First-principles data

## RuIr3 (space group I4/mmm), Co substituting for Ir (site 2 of 2), 1 in 24
rVV10 results
density of states N(E) averaged over approximately E_F ± 0.4 eV: 0.934 states/eV per atom
degree of spin polarisation around E_F: -0.77 %
net magnetic moment of the simulation cell (spin only): 1.478 μ_B
largest single-site spin moment (m_max): 1.056 μ_B